DFT-r2SCAN gives the N-Li pair (N_O–Li_i) in β-gallia (charge 0, on the O site with 4 Ga at 1.87 to 2.07 Å, atom: Ga with 5 O at 1.89 to 2.20 Å, 1 N at 1.91 Å and 1 Li at 2.30 Å, 1.9 Å from the defect) a ground-state q_Bader(Ga) of 1.89 e and a Bader charge difference Δq of Ga (defective minus pristine crystal) of -0.11 e.